Crystal; Symmetry; Case; Theory; Remark; Result
MoSTe; R3m; -; GW (G0W0@PBE); -; computed minimum direct energy gap 1.595 eV
Mg3BiPAs2; P-6m2; pressurized to 0.5 GPa; DFT (PBEsol); -; computed energy band gap 0.00 eV
glaserite-type K3NaSe2O8; P-3m1; +3% uniaxial strain along [1-100], other dimensions held; DFT-LDA; doubtful; direction-averaged hole mass m_h (harmonic mean) 4.659 mₑ
ordered Ga0.2Al0.8P; Imm2; pressurized to 0.5 GPa; PBE0@PBE; -; computed minimum direct energy gap 2.954 eV
spinel cadmium aluminum oxide; -; -; r2SCAN+D3(BJ); -; atomic volume 10.4 Å3/atom
Hg2O; Pn-3m; -; DFT (PBE); -; atomic volume 24.7 Å3/atom
ordered In0.5Ga0.5P0.5Sb0.5; P3m1; lattice parameters set to InGaAsSb values; DFT (PBEsol); -; "⟨d_NN⟩ 2.600 Å; avg. NN distance at the P site (4 neighbors) 2.565 Å"
AgCuBr2; R3m; +0.75% axial strain in the [0001] direction; DFT (PBE); -; atomic volume 27.0 Å3/atom